| crystal | symmetry | theory | net spin moment [μ_B/atom] |
|---|---|---|---|
| PaAuSi | No. 109 | r2SCAN | 0.0 |
| TiV2B6 | No. 191 | PBE | 0.0 |